Simulation summary

When CoRu3 (P63/mmc) is calculated with DFT-r2SCAN, the product of resistivity and electron mean free path along the least favourable axis is 8.89 ×10⁻¹⁶ Ω m².